DFT results

amorphous InGaZnO4 generated with a cooling rate of 3 K/ps, Zn atom (neighbours O at 1.87, 1.89, 2.13 and 2.18 Å; nearest metal Zn at 2.85 Å; 2.38 Å from the defect) at an O vacancy (charge +2; the missing O was bonded to 1 In, 2 Ga and 1 Zn; nearest metals In at 2.2 Å, Zn at 2.4 Å, Ga at 2.5 Å, Ga at 2.8 Å and In at 3.1 Å) by r2SCAN ΔSCF (remark: not checked against measurements; a learned potential made the glass; without the cell's charged background, about 0.2 eV higher per unit of positive charge) -> core-level Zn 2p binding-energy shift (relative to its element's mean in the defect-free film) 0.54 eV
amorphous indium gallium zinc oxide with an atomic ratio of In:Ga:Zn = 2:1:2, Zn atom (neighbours O at 1.92, 1.94 and 1.96 Å; H at 1.72 Å; nearest metal Zn at 2.87 Å; 1.72 Å from the defect) at an O vacancy holding one H (charge +1; as H on metal; the missing O was bonded to 2 In and 2 Zn; nearest metals Zn at 1.8 Å, Zn at 1.9 Å, In at 2.2 Å, In at 2.6 Å and Ga at 3.4 Å) by HSE06 ΔSCF on r2SCAN geometries (remark: not checked against measurements; a learned potential made the glass; without the cell's charged background, about 0.2 eV higher per unit of positive charge) -> core-level Zn 2p binding-energy shift (relative to its element's mean in the defect-free film) 0.40 eV
amorphous indium gallium zinc oxide with an atomic ratio of In:Ga:Zn = 1:1:2, Zn atom (neighbours O at 1.87, 1.87 and 2.07 Å; H at 1.81 Å; nearest metal In at 2.93 Å; 1.81 Å from the defect) at an O vacancy holding one H (charge +1; as H on metal; the missing O was bonded to 3 In and 1 Zn; nearest metals Zn at 1.9 Å, In at 2.2 Å, In at 2.3 Å, In at 2.7 Å and Zn at 3.6 Å) by LAK ΔSCF on r2SCAN geometries (remark: not checked against measurements; a learned potential made the glass; includes a lasting rearrangement of the glass; without the cell's charged background, about 0.2 eV higher per unit of positive charge) -> core-level Zn 2p binding-energy shift (relative to its element's mean in the defect-free film) 0.52 eV
amorphous indium gallium zinc oxide with an atomic ratio of In:Ga:Zn = 1:3:2, metal with a share of the trapped electrons at an O vacancy holding one H (charge -1; with two electrons trapped on metals) by HSE06 ΔSCF on r2SCAN geometries (remark: not checked against measurements; a learned potential made the glass; without the cell's charged background, about 0.2 eV higher per unit of positive charge; most sites may ionize in a larger cell; some sites include a lasting rearrangement of the glass; most sites are probably less stable than at charge +1) -> core-level Zn 2p binding-energy shift (relative to its element's mean in the defect-free film, mean over 5 sites where that is Zn) -0.29 eV, core-level Zn 2p binding-energy shift (relative to its element's mean in the defect-free film, lowest of 5 sites where that is Zn) -0.98 eV, core-level Zn 2p binding-energy shift (relative to its element's mean in the defect-free film, highest of 5 sites where that is Zn) 0.35 eV
amorphous indium zinc oxide with an atomic In:Zn ratio of 1:5, Zn atom (neighbours O at 1.90, 2.01, 2.02 and 2.11 Å; nearest metal Zn at 2.79 Å), quenched sample no. 1, free of defects by r2SCAN ΔSCF (remark: not checked against measurements; a learned potential made the glass) -> core-level Zn 2p binding-energy shift (relative to its element's mean in the defect-free film) 0.25 eV
amorphous indium zinc oxide with an atomic In:Zn ratio of 1:3, Zn atom (with a share of the trapped electrons; neighbours O at 1.93 and 2.04 Å; nearest metal Zn at 2.48 Å; 2.03 Å from the defect) at an O vacancy holding one H (charge -1; as H on metal; the missing O was bonded to 1 In and 3 Zn; nearest metals Zn at 1.9 Å, Zn at 2.0 Å, Zn at 2.1 Å, In at 2.1 Å and Zn at 3.0 Å) by r2SCAN ΔSCF (remark: not checked against measurements; a learned potential made the glass; it may ionize in a larger cell; metals trap two of the electrons, and in HSE06 such forms are almost never as stable as charge +1; without the cell's charged background, about 0.2 eV higher per unit of positive charge) -> core-level Zn 2p binding-energy shift (relative to its element's mean in the defect-free film) 0.44 eV
amorphous Ga-Zn oxide (Ga:Zn = 1:1), Zn atom (with a share of the trapped electrons; neighbours O at 1.99, 2.02 and 2.29 Å; nearest metal Ga at 2.51 Å; 1.57 Å from the defect) at an O vacancy (charge 0; the missing O was bonded to 2 Ga and 1 Zn; nearest metals Zn at 1.6 Å, Ga at 1.6 Å, Ga at 2.7 Å, Zn at 3.7 Å and Ga at 3.7 Å) by HSE06 ΔSCF on r2SCAN geometries (remark: not checked against measurements; a learned potential made the glass) -> core-level Zn 2p binding-energy shift (relative to its element's mean in the defect-free film) -0.06 eV
amorphous In-Ga-Zn oxide (In:Ga:Zn = 1:3:6), Zn atom (with a share of the trapped electrons; neighbours O at 1.94, 1.94 and 2.37 Å; nearest metal Ga at 2.36 Å; 1.82 Å from the defect) at an O vacancy holding one H (charge -1; as H on metal; the missing O was bonded to 2 Ga and 2 Zn; nearest metals Ga at 1.3 Å, Zn at 1.8 Å, Zn at 2.0 Å, Zn at 3.1 Å and Ga at 3.6 Å) by r2SCAN ΔSCF (remark: not checked against measurements; a learned potential made the glass; metals trap two of the electrons, and in HSE06 such forms are almost never as stable as charge +1; includes a lasting rearrangement of the glass; without the cell's charged background, about 0.2 eV higher per unit of positive charge) -> core-level Zn 2p binding-energy shift (relative to its element's mean in the defect-free film) 0.38 eV
amorphous indium gallium zinc oxide with an atomic ratio of In:Ga:Zn = 5:1:6, Zn atom (with a share of the trapped electrons; neighbours O at 1.97, 2.01 and 2.03 Å; nearest metal In at 2.56 Å; 4.76 Å from the defect) at interstitial H (charge -1; as a hydroxyl; nearest metals In at 2.2 Å, Zn at 2.4 Å, Zn at 2.5 Å, In at 2.5 Å and In at 2.9 Å) by HSE06 ΔSCF on r2SCAN geometries (remark: not checked against measurements; a learned potential made the glass; metals trap two of the electrons, and in HSE06 such forms are almost never as stable as charge +1; includes a lasting rearrangement of the glass; without the cell's charged background, about 0.2 eV higher per unit of positive charge) -> core-level Zn 2p binding-energy shift (relative to its element's mean in the defect-free film) 0.07 eV
amorphous indium gallium zinc oxide with an atomic ratio of In:Ga:Zn = 5:1:3, Zn atom (neighbours O at 1.92, 1.95 and 1.99 Å; H at 1.71 Å; nearest metal In at 3.21 Å; 1.71 Å from the defect) at interstitial H (charge -1; as H on metal; nearest metals Zn at 1.7 Å, In at 1.9 Å, In at 2.9 Å, Zn at 3.1 Å and In at 3.5 Å) by HSE06 ΔSCF on r2SCAN geometries (remark: not checked against measurements; a learned potential made the glass; usually not the lowest form at this charge; includes a lasting rearrangement of the glass; without the cell's charged background, about 0.2 eV higher per unit of positive charge) -> core-level Zn 2p binding-energy shift (relative to its element's mean in the defect-free film) -0.10 eV
amorphous Al2O3 on amorphous In3GaZn2O8, Zn atom (bonded to 4 O at 1.92 to 2.09 Å; 2.3 Å from the defect's centre; 1.9 Å into the amorphous In3GaZn2O8 from the interface) at an O vacancy with added 2 H (charge +3; spin moment 1 μB; 1.9 Å into the amorphous In3GaZn2O8 from the interface) in a stack by r2SCAN ΔSCF on HSE06 geometries (remark: atoms' shifts narrowly missed their lab check; one small model of the interface; the mean of any spin-split line; includes a wider rearrangement of the stack; the passivant doesn't stay bonded at the defect) -> core-level Zn 2p binding-energy shift (relative to the same atom without the defect) 0.91 eV
amorphous In-Ga-Zn oxide (In:Ga:Zn = 2:1:1), Zn atom (neighbours O at 1.89, 1.94, 1.97 and 2.32 Å; nearest metal Zn at 3.21 Å; 1.89 Å from the defect) at an O vacancy (charge +2; the missing O was bonded to 1 In, 1 Ga and 2 Zn; nearest metals Zn at 1.9 Å, In at 2.4 Å, Zn at 2.8 Å, Ga at 2.8 Å and Ga at 3.6 Å) by r2SCAN ΔSCF (remark: not checked against measurements; a learned potential made the glass; includes a lasting rearrangement of the glass; without the cell's charged background, about 0.2 eV higher per unit of positive charge) -> core-level Zn 2p binding-energy shift (relative to its element's mean in the defect-free film) 0.37 eV